DFT results

| Crystal | Symmetry | Functional | DOS within ~0.2 eV of E_F [states/eV per atom] | Mean Fermi velocity ⟨v_F⟩ [10⁵ m/s] |
|---|---|---|---|---|
| TaMoN | Cm | DFT-r2SCAN | 0.587 | 3.675 |